Calculated properties

Task: estimate the PBE0-D3(BJ) on r2SCAN+rVV10 geometries result for the reaction La-O + HBr → La-Br + H-O of one molecule with one La-O bond in La₂O₃ glass (one representative bond of length 2.46 Å between the attacked La (bound to 7 O) and the departing O (bound to 4 La, at 104°, 106° and 135° to the bond)) (remark: the same calculation in r2SCAN+rVV10 missed its lab check on reaction energies; a learned potential made the glass; other bonds change too; the search is unsure in glasses with a metal; the molecule falls apart with no barrier; the attacked bond doesn't fully break; includes a lasting rearrangement of the glass).
Answer: energy change on reaction, starting from the free gas and the gas-free glass (negative when favoured) -1.61 eV

Task: estimate the HSE06 on r2SCAN geometries result for an O atom (bonded to 2 Ga and 1 Zn at 1.82 to 1.99 Å) (the lower in coupling of 2 such) in amorphous oxide of Ga and Zn in the atomic ratio 2:1 (pristine structure from quench run 6) (remark: such values missed their lab check; a learned potential made the glass; the sign means little, as η is near 1).
Answer: ¹⁷O quadrupole coupling C_Q (eQV_zz/h) 5.48 MHz

Task: estimate the PBEsol ΔSCF on r2SCAN geometries result for Au on Ti's site in rutile TiO2 [P42/mnm] (charge +1, atom: O with 2 Ti at 1.98 to 2.00 Å and 1 Au at 1.99 Å, 2.0 Å from the defect) (remark: such values missed their lab check; less sure, as charge may have moved towards the hole).
Answer: E_B(O 1s) − E_B(O 1s, perfect crystal) 0.40 eV

Task: estimate the RPBE result for a single W adatom on Mn-substituted Cu(111) (Mn in 1/4 of the top layer) (remark: not checked against measurements; functionals disagree on its spin; the added element's arrangement is assumed).
Answer: minimum activation energy for surface diffusion by hopping 0.799 eV and energy barrier for the exchange mechanism with a surface atom 1.099 eV

Q: What does HSE06 on r2SCAN geometries give for an In atom (bonded to 5 O; 3.60 Å from the defect) at an O vacancy with one H 4.1 Å away (charge +1; as H on metal; the missing O was bonded to 2 Ga and 1 Zn; the metals nearest to the vacant site are Zn at 2.0 Å, Ga at 2.5 Å, Ga at 3.3 Å, In at 3.6 Å and In at 3.7 Å) in amorphous InGaZnO₄ with a low mass density of 4.75 g cm⁻³ (remark: such values missed their lab check, which had only other elements; a learned potential made the glass; includes a lasting rearrangement of the glass)?
A: The C_Q(¹¹⁵In) is 92 MHz.

Task: estimate the r²SCAN result for Ge/Ce co-doped tetragonal Hf₀.₅Zr₀.₅O₂ (P42/nmc) with 3.12% Ge and 3.12% Ce on the cation sites (fully relaxed Hf₁₅Zr₁₅GeCeO₆₄ supercell, one special quasi-random structure) (remark: the same calculation in r2SCAN+rVV10 missed its lab check).
Answer: total energy difference with respect to the polar Pca2_1 polymorph 17.0 meV per formula unit

Task: estimate the ωB97X-D3(BJ) result for the gas-phase abstraction Pt(MeCp)(CH3)3 + CF3 → Pt(cyclo[C(CH2)CHCHCHCH])(CH3)3 + CHF3.
Answer: Hirshfeld partial charge on the Pt atom of the first product 0.49 e, new C–H bond length in the second product 1.10 Å, Mayer bond order between the newly bonded C and H atoms in the second product 0.99 and Hirshfeld charge on C in the second product 0.21 e

Q: What does binary-encounter-Bethe (BEB) theory on Hartree-Fock orbitals with an ωB97M-V threshold give for gaseous VCl3(OtBu) (name: (tert-butoxo)trichlorovanadium) (remark: not checked against measurements; its ionization threshold is unsure)?
A: The total electron ionization (EI) cross-section maximum is 22.7 Å² and the electron energy at the ionization cross section maximum is 78 eV.

Q: What does r2SCAN+rVV10 give for a C atom (bonded to 2 H, C and S) of intact adsorbed EtSH on amorphous HfO₂ with 6.7 F atoms/nm² (at a coverage of 0.84/nm²) (remark: one small patch, and a learned potential made the glass; the surface is metastable, as it has a lower form)?
A: The C–H bond length is 1.09 Å, the C-C bond distance is 1.52 Å, the C–S bond length is 1.84 Å and the vertical position with respect to the top non-H surface atom prior to adsorption is 0.8 Å.

Task: estimate the r2SCAN-D4//ωB97X-D3(BJ) result for the initial complex formed between CoCl₂ and SiCl₂ in the gas phase en route to the insertion product Co(SiCl₃)Cl (spin multiplicity 4) (remark: not checked against measurements).
Answer: 298 K enthalpy referenced to the isolated reactants -125.0 kJ mol⁻¹

Q: What does r²SCAN give for cleavage on the (0001) plane of Ga2O3 [R-3c] (corundum-type structure) (remark: this method missed its lab check; leaves out plastic flow and lattice trapping)?
A: The K_Ic (Griffith) is 0.85 MPa m^0.5.

Q: What does r2SCAN+rVV10 on rescaled r2SCAN geometries give for P trapped at a vacancy of Al in purple gold (AuAl₂) [Fm-3m] (P neighbouring 4 Au and 6 Al, vacancy creation included, P from PH₃ precursor giving off H₂, Al removed to its elemental phase) (remark: not checked against measurements)?
A: The solution energy E_sol excluding zero-point energy is 1.14 eV and the ZPE-corrected solution energy (ZPE from r2SCAN) is 0.94 eV.

Task: estimate the r2SCAN+rVV10 result for Ca substituting for In (Ca_In) in zinc-blende indium(III) antimonide [F-43m].
Answer: distance between Ca and its nearest neighbor Sb in the 0 charge state 2.97 Å, Ca off-site displacement, q = 0 0.84 Å, distance between Ca and its nearest neighbor Sb in the -1 charge state 3.05 Å and Ca off-site displacement, q = -1 2.40 Å

Task: estimate the HSE06 result for Be on Si's site next to Cl on C's site in 4H-SiC [P63mc] (4H polytype, charge 0, spin 1/2, on the hexagonal site of C and the quasi-cubic site of Si, about C1 symmetry, nucleus: C with 4 Si at 1.83 to 1.90 Å, 1.83 Å from the atom with the most spin, the higher in isotropic coupling's size of 2 such).
Answer: ¹³C hyperfine tensor eigenvalue with the smallest absolute value 23.6 MHz, intermediate-magnitude principal value of the ¹³C hyperfine tensor 23.8 MHz, largest-magnitude principal value of the ¹³C hyperfine tensor 30.1 MHz and core spin-polarisation contribution to the ¹³C Fermi contact term -0.34 MHz

Task: estimate the transition-state theory with Eckart tunneling on CCSD(T)//ωB97X-D3(BJ) result for the exchange reaction GeCl₄(g) + BBr₃(g) → GeBrCl₃(g) + BBr₂Cl(g) (remark: not checked against measurements; its basis overbinds saddles with such heavy atoms, so the barrier is probably too low).
Answer: common logarithm of the high-pressure limiting rate coefficient in cm³ molecule⁻¹ s⁻¹ at 100 °C -30.5, common logarithm of the high-pressure limiting rate coefficient in cm³ molecule⁻¹ s⁻¹ at 200 °C -27.2, common logarithm of the high-pressure limiting rate coefficient in cm³ molecule⁻¹ s⁻¹ at 300 °C -25.0 and common logarithm of the high-pressure limiting rate coefficient in cm³ molecule⁻¹ s⁻¹ at 400 °C -23.5

Task: estimate the PBEsol on HSE06 geometries result for a C–La defect pair (C_Al–La_Al) in α-aluminum oxide [R-3c] (charge +2, spin 1/2, about C1 symmetry, nucleus: O with 2 Al at 1.83 to 1.85 Å, 1 O at 2.08 Å and 1 La at 2.14 Å, with the most spin).
Answer: Fermi contact hyperfine coupling a_iso of ¹⁷O -63.7 MHz, anisotropic ¹⁷O hyperfine coupling constant b (A∥ = a + 2b) -68.6 MHz, ¹⁷O NQCC -6.73 MHz and site spin magnetisation (Voronoi-cell integration) 0.418 electrons

Task: estimate the HSE06 ΔSCF on r2SCAN+rVV10 geometries result for an O atom (bonded to 2 H, and to Zn of the surface; donating 2 H bonds to O) of intact adsorbed H2O on hydroxylated w-ZnO(0001) with a bridging OH coverage of 5.6 nm⁻² (at a coverage of 0.92/nm²) (remark: the slab has an unscreened polarization field; the slab's own field lowers the top's lines by roughly 0.2 eV against the substrate's; a bond of the surface opens).
Answer: O 1s binding energy (referenced to the vacuum level of the adsorbate-free surface, calibrated to one measured line) 535.38 eV and O 1s core-level shift with respect to the substrate line 2.26 eV

Task: estimate the r2SCAN+rVV10 result for a surface N atom (bonded to 3 Ti, and to Si of the adsorbate; level with the adsorbate-free surface's top heavy atom) beside the adsorbed product of the step N-H* + SiH3(NiPr2) → N-SiH3* + HNiPr2 on TiN(111) with NH adsorbed at 100% of the lattice positions that the next N atoms would occupy (at a coverage of 1.08/nm²) (remark: an idealized termination; the product may have lower forms).
Answer: minimum N–Ti bond length 2.05 Å, largest bonded N–Ti distance 2.06 Å and bond length between surface N and adsorbate Si 1.70 Å

Task: estimate the r²SCAN result for a Ga atom (bonded to 4 O; 2.40 Å from the defect) at an O vacancy holding two H (charge +2; as one H on metal and a hydroxyl; the missing O was bonded to 1 In, 1 Ga and 1 Zn; nearest metals Zn at 1.9 Å, Ga at 1.9 Å, In at 2.3 Å, Ga at 3.3 Å and In at 3.7 Å) in a-In–Ga–Zn–O with cation ratio In:Ga:Zn = 3:2:1 (remark: such values missed their lab check; a learned potential made the glass).
Answer: C_Q(⁷¹Ga) -19.6 MHz and asymmetry parameter η of the electric field gradient tensor 0.51

Task: estimate the r²SCAN result for a Ga atom (bonded to 5 O; 3.54 Å from the defect) at an O vacancy holding one H (charge +1; as H on metal; the missing O was bonded to 3 Ga; nearest metals Ga at 1.6 Å, Ga at 2.0 Å, Ga at 3.0 Å, Ga at 3.1 Å and Zn at 3.3 Å) in amorphous oxide of Ga and Zn in the atomic ratio 5:1 (remark: such values missed their lab check; a learned potential made the glass; includes a lasting rearrangement of the glass).
Answer: C_Q(⁷¹Ga) 26.0 MHz and asymmetry parameter η of the electric field gradient tensor 0.40

Task: estimate the r²SCAN result for ruthenium metal (Ru) [Fm-3m] (compression ∥ [110], all other σ_ij = 0).
Answer: deformation energy (0.8% compressive strain) 1.5 meV per atom, deformation energy (2% compressive strain) 9.3 meV per atom, deformation energy (4% compressive strain) 38.9 meV per atom and deformation energy (6% compressive strain) 93.4 meV per atom

Q: What does PBEsol on HSE06 geometries give for Pt on Si's site next to Zn on Si's site in diamond cubic Si [Fd-3m] (charge -1, spin 1/2, about Cs symmetry, nucleus: Si with 4 Si at 2.35 to 2.36 Å, 3.92 Å from the atom with the most spin, mean of 2 alike) (remark: sensitive to the k-mesh)?
A: The site spin magnetisation (Voronoi-cell integration) is 0.017 electrons.

Task: estimate the HSE06 on r2SCAN geometries result for an In atom (bonded to 5 O; 3.31 Å from the defect) at an O vacancy (charge 0; the missing O was bonded to 2 In and 1 Ga; nearest metals In at 1.6 Å, Ga at 1.7 Å, In at 2.6 Å, In at 3.3 Å and In at 3.6 Å) in amorphous oxide of In and Ga in the atomic ratio 2:1 (remark: such values missed their lab check, which had only other elements; a learned potential made the glass).
Answer: C_Q(¹¹⁵In) 153 MHz

Task: estimate the r2SCAN-D4/SMD//B3LYP-D4 result for the aqueous cleavage of the B-O bond of [B(OH)3-OSiH3]⁻ (a cluster model of borosilicate glass) by HF (3 further explicit waters, etchant at 1 mol/L, dissociative path) (remark: this method missed its lab check; the change with temperature is unreliable).
Answer: lg(k/s⁻¹) per bond from Eyring theory at 80 °C and c(etchant) = 1 mol/L 7.4